Simulation summary

Formula; System; Theory; Share of the mode's kinetic energy (on the defect's Li); Share of the mode's kinetic energy (on an N 1.97 Å from the defect's Li); Share of the mode's kinetic energy (on an N 1.96 Å from the defect's Li, the higher in share of 2 such); Share of the mode's kinetic energy (on an N 1.96 Å from the defect's Li, the lower in share of 2 such); Share of the mode's kinetic energy (on a nearby Ga); Angle of the motion from the c axis (for the defect's Li) [degrees]
GaN; defect pair of N-site F and Ga-site Li, charge 0, Cs symmetry, local vibrational mode: the 5th highest of 6, in a phonon gap; r²SCAN; 0.29; 0.21; 0.08; 0.06; 0.06; 25